[HSEsol] tetragonal Rb3CdI5 (I4/mcm, #140): mean atomic volume = 43.4 Å^3/atom
[r²SCAN] orthorhombic BaLaAlO4 (P212121, #19): mean atomic volume = 14.9 Å^3/atom
[r²SCAN] monoclinic Ba3Fe10SnO20 (C2/m, #12): maximum local magnetic moment = 3.84 Bohr magnetons, μ_0M_s = 0.00 T, ferromagnetic stabilization energy relative to the lowest competing magnetic order = -389 meV per magnetic atom
[r2SCAN+rVV10] rhombohedral Ba3Y4O9 (R32, #155): mean atomic volume = 16.9 Å^3/atom
[r2SCAN+rVV10] In2SbSe (I41/amd): elongation of the equilibrium crystal habit = 1, Wulff shape flatness = 1.17, surface area fraction of the dominant form on the equilibrium crystal shape = 32 %, area-averaged γ of the equilibrium crystal shape (ECS) = 0.52 J/m2, formation energy at a particle size of 5 nm = -0.257 eV/atom, ECS sphericity = 0.90
[r2SCAN+rVV10] NaZn2GaTe4 (I-42m): heat of formation = -0.56 eV/atom
[r²SCAN] tetragonal Ho5BTe4 (I4, #79): bulk modulus B = 62 GPa
[r²SCAN] Hf3TiO8 (I-42m), (001) surface (remark: about 0.6 eV less on a face of like energy): χ (semilocal DFT) = 4.11 eV, IE (semilocal DFT) = 8.06 eV
[r²SCAN] monoclinic Ca8Ta11PO38(100) (P2, #3): surface energy σ = 0.93 J/m2
[r²SCAN] orthorhombic VNiB (Cmcm, #63): net magnetic moment μ = 0.00 μB per atom
[r²SCAN] Mn2CoAl (F-43m), (210) surface: surface energy σ = 2.27 J/m2
[r²SCAN] tetragonal Ba4Sc3O10 (I4/mmm, #139): heat of formation = -3.03 eV/atom
[DD-r2SCANH with spin-orbit coupling] nordenskiöldine (CaSn(BO3)2): theoretical band gap = 7.77 eV
[r2SCAN+U] Sr7Cu8ZnO16 (Cm): mean atomic volume = 13.0 Å^3/atom
[r²SCAN] CuAl2-type Ta2Ni: net magnetic moment μ = 0.00 μB per atom
[r²SCAN] monoclinic MgNiSi2 (P21/m, #11): net magnetic moment μ = 0.00 μB per atom